Calculated properties

PBE predicts that B1 ScN (110) (6.4 Å film) has a computed band gap of 0.99 eV. Experiment gives bulk ScN (Fm-3m) a band gap of 0.9 eV.

PBE+D3(BJ) predicts that an ultrathin sheet of monoclinic Mo3SeS5 (No. 8) (2 layers) has a computed band gap of 1.11 eV.